Computed values

RuCuAl (F4̄3m); DFT-PBEsol; mass density: 7.226 g/cm³; avg. NN distance r_NN: 2.427 Å; a: 5.605 Å; mean distance between the ruthenium site and the 4 closest atoms: 2.427 Å
KSrHfBiO₆ (P4/nmm); DFT-PBEsol; mass density: 7.147 g/cm³; avg. NN distance r_NN: 2.218 Å; a: 5.868 Å; lattice parameter c: 8.236 Å
ZrHfH₂ (Pmm2); DFT-PBE; mass density: 8.825 g/cm³; avg. NN distance r_NN: 2.021 Å; a: 3.209 Å; unit-cell parameter b: 3.218 Å; lattice parameter c: 14.86 Å; mean distance between the hafnium site and the 4 closest atoms: 2.011 Å
Ba3Ti2SnO9 (P4/mmm); DFT-PBEsol; mass density: 6.515 g/cm³; avg. NN distance r_NN: 2.156 Å; a: 4.035 Å; lattice parameter c: 12.06 Å; mean distance between the barium site and the 12 closest atoms: 2.850 Å
Ba₂VCrO₆ (P4/mmm); DFT-PBEsol; mass density: 6.579 g/cm³; avg. NN distance r_NN: 2.097 Å; a: 3.918 Å; lattice parameter c: 7.786 Å; mean distance between the vanadium site and the 6 closest atoms: 1.939 Å
Mg₂Hg₃SeTe₄ (Imm2); DFT-r2SCAN; mass density: 6.130 g/cm³; avg. NN distance r_NN: 2.753 Å; a: 4.586 Å; unit-cell parameter b: 22.76 Å; lattice parameter c: 6.436 Å; mean distance between the magnesium site and the 4 closest atoms: 2.789 Å
FeCuBC (Amm2); DFT-PBEsol (remark: not the ground state); mass density: 7.339 g/cm³; avg. NN distance r_NN: 1.833 Å; a: 2.667 Å; unit-cell parameter b: 3.254 Å; lattice parameter c: 7.415 Å; mean distance between the iron site and the 7 closest atoms: 2.184 Å
In₃GaP₄ (I4̄3m); DFT (LDA); mass density: 5.925 g/cm³; avg. NN distance r_NN: 2.510 Å; a: 6.706 Å; mean distance between the phosphorus site and the 2 closest atoms: 2.562 Å